{"formula": "Mo Σ5(310) GB with C and O interstitials at sites 1 and 2, respectively, and C substituting for Mo at the small-volume site", "xc": "HSE06 (our DFT code, on a learned potential's structure, coarse mesh)", "segregation energy normalised per defect [eV]": -2.07}
{"formula": "Si-site Ga at the junction of amorphous Ti0.50Si0.50 with Si (wide sample no. 3, plane 2, site no. 6, local environment: 2 Ti, 4 Si)", "xc": "HSE06 (VASP, unrelaxed, spin: True)", "ΔE_seg (bulk reference) [eV]": -1.21, "n-SBH change [eV]": 0.074}